TaWC2 (P4/mmm), +2.4% biaxial strain in the (001) plane
functional: DFT (PBEsol)
remark: doubtful
strain energy Es: 31.24 meV per atom

CuAlCr4S8 (F-43m), +2% biaxial strain in the (111) plane
functional: PET-OMat-S (machine-learned potential)
strain energy Es: 7.013 meV per atom
direction-averaged in-plane stress σip (positive for tension): 3.153 GPa

MnNi3Al2 (P4/mmm), -2.25% uniaxial strain along [100]
functional: PET-OMat-S (machine-learned potential)
strain energy Es: 0.740 meV per atom
uniaxial tensile stress (negative in compression): -0.980 GPa

Cd2HgS3 (I-4m2), +1% biaxial strain in the (001) plane
functional: DFT (PBEsol)
strain energy Es: 0.650 meV per atom
direction-averaged in-plane stress σip (positive for tension): 0.461 GPa

ordered Hf0.5Zr0.5SSe (Pm), +0.8% uniaxial strain along [010]
functional: PET-OMat-S+D3(BJ) (machine-learned potential)
strain energy Es: 0.526 meV per atom
uniaxial tensile stress (negative in compression): 0.910 GPa

ordered Sn0.5Ge0.5 (I-4m2), +2.4% biaxial strain in the (001) plane
functional: GFN1-xTB (tight binding)
strain energy Es: 7.069 meV per atom
direction-averaged in-plane stress σip (positive for tension): 1.528 GPa

HfNiSi (F-43m), -2.25% biaxial strain in the (001) plane, other dimensions held
functional: DFT (PBEsol)
strain energy Es: 21.60 meV per atom
direction-averaged in-plane stress σip (positive for tension): -10.15 GPa

HfSeTe (P2/m), -2.4% uniaxial strain along [100]
functional: MACE-MPA-0+D3(BJ) (machine-learned potential)
strain energy Es: 1.990 meV per atom
uniaxial tensile stress (negative in compression): -1.048 GPa

ordered In0.6Ga0.4P (I-4m2), -2.4% uniaxial strain along [100]
functional: PET-MAD-S 1.6 (machine-learned potential)
strain energy Es: 4.461 meV per atom
uniaxial tensile stress (negative in compression): -2.565 GPa

KY2AgO4 (C2/m), -1.6% biaxial strain in the (010) plane
functional: DFT (PBEsol)
strain energy Es: 4.823 meV per atom
direction-averaged in-plane stress σip (positive for tension): -3.100 GPa

Hf4C3N (R-3m), +1.2% biaxial strain in the (11-20) plane
functional: PET-OMat-S (machine-learned potential)
strain energy Es: 5.719 meV per atom
direction-averaged in-plane stress σip (positive for tension): 6.111 GPa

CsSnIBr2 perovskite (P4/mmm), -1% uniaxial strain along [110]
functional: DFT (PBEsol)
strain energy Es: 0.308 meV per atom
uniaxial tensile stress (negative in compression): -0.211 GPa

ordered Al0.75In0.25As (P-43m), +0.5% uniaxial strain along [110]
functional: PBE+D3
strain energy Es: 0.159 meV per atom
uniaxial tensile stress (negative in compression): 0.469 GPa

LiSr2InSb2 (Pmn2_1), +0.75% shear strain between [010] and [001]
functional: PET-MAD-S 1.6 (machine-learned potential)
strain energy Es: 0.091 meV per atom
shear stress component: 0.119 GPa

AgAl3 (Cmmm), +0.8% uniaxial strain along [010]
functional: EAM (force field)
strain energy Es: 0.189 meV per atom
uniaxial tensile stress (negative in compression): 0.434 GPa

bromellite (BeO), +1% biaxial strain in the (0001) plane, other dimensions held
functional: Tersoff (force field)
strain energy Es: 2.543 meV per atom
direction-averaged in-plane stress σip (positive for tension): 5.385 GPa

ordered GaTe0.5Se0.5 (P-3m1), -3.6% uniaxial strain along [0001]
functional: MACE-MPA-0+D3(BJ) (machine-learned potential)
strain energy Es: 4.894 meV per atom
uniaxial tensile stress (negative in compression): -1.492 GPa

ordered Sc0.5In0.5N (P4/mmm), +2.4% uniaxial strain along [110]
functional: DFT (r2SCAN)
strain energy Es: 5.244 meV per atom
uniaxial tensile stress (negative in compression): 5.607 GPa

β-Ag2Te (P2_1/c), +3% shear strain between [010] and [100]
functional: PET-OMAD-S (machine-learned potential)
strain energy Es: 1.044 meV per atom
shear stress component: 0.512 GPa

SnZr2CGe2 (I-4m2), -3% biaxial strain in the (001) plane
functional: DFT (PBE)
remark: doubtful
strain energy Es: 8.331 meV per atom

Na6S5O (P31m), -1% biaxial strain in the (0001) plane
functional: BLYP
strain energy Es: 0.910 meV per atom
direction-averaged in-plane stress σip (positive for tension): -0.615 GPa

HfSnS4 (Cmmm), +1.5% biaxial strain in the (001) plane, other dimensions held
functional: MACE-MPA-0 (machine-learned potential)
strain energy Es: 4.347 meV per atom
direction-averaged in-plane stress σip (positive for tension): 1.919 GPa

TaNb2WC4 (Pmm2), +3% biaxial strain in the (001) plane
functional: MACE-MPA-0 (machine-learned potential)
strain energy Es: 34.98 meV per atom
direction-averaged in-plane stress σip (positive for tension): 15.92 GPa

ordered W0.75Mo0.25SeTe (Cm), +0.8% biaxial strain in the (100) plane
functional: PBE+D3(BJ)
strain energy Es: 1.434 meV per atom
direction-averaged in-plane stress σip (positive for tension): 1.455 GPa

Zr3VC4 (Pm-3m), +1% biaxial strain in the (110) plane
functional: PET-OMat-S (machine-learned potential)
strain energy Es: 3.523 meV per atom
direction-averaged in-plane stress σip (positive for tension): 4.607 GPa

TaV2MoSe6 (R3), +2.25% biaxial strain in the (0001) plane
functional: SevenNet-0 (machine-learned potential)
strain energy Es: 4.083 meV per atom
direction-averaged in-plane stress σip (positive for tension): 1.412 GPa

TiTaAl4 (Imma), +2.4% biaxial strain in the (100) plane
functional: SevenNet-0 (machine-learned potential)
strain energy Es: 4.874 meV per atom
direction-averaged in-plane stress σip (positive for tension): 1.924 GPa

zinc blende GaN (F-43m), +2.4% uniaxial strain along [001], other dimensions held
functional: revPBE+D3
strain energy Es: 5.135 meV per atom
uniaxial tensile stress (negative in compression): 6.199 GPa

high quartz (SiO2), +1.2% shear strain between [0001] and [11-20]
functional: non-SCC DFTB (tight binding)
strain energy Es: -0.037 meV per atom
shear stress component: -0.017 GPa

SnGeO4 (Cmmm), +1% biaxial strain in the (001) plane, other dimensions held
functional: PET-MAD-S 1.6 (machine-learned potential)
strain energy Es: 3.035 meV per atom
direction-averaged in-plane stress σip (positive for tension): 4.399 GPa

ordered Ge0.5Si0.5S2 (I-4), +2% biaxial strain in the (001) plane
functional: DFT (PBEsol)
strain energy Es: 0.881 meV per atom
direction-averaged in-plane stress σip (positive for tension): 0.375 GPa

rock-salt TiN (Fm-3m), -1% uniaxial strain along [001]
functional: GFN1-xTB (tight binding)
strain energy Es: 0.731 meV per atom
uniaxial tensile stress (negative in compression): -2.797 GPa